First-principles data

C₂Ge₃Si₃ in #6, (001) plane strained biaxially by +1% / DFT (r2SCAN) / volume 16 Å³/atom
Ge₃PbSi₂ in #20 / PET-MAD-S 1.6 (machine-learned potential) / formation energy 0.1 eV/atom
Cu₅GaAl₄ intermetallic in #123 / DFT-PBEsol / formation energy -0.1 eV/atom
BiKSeTe in #160 / DFT (LDA) / mean electron effective mass 0.14 m_e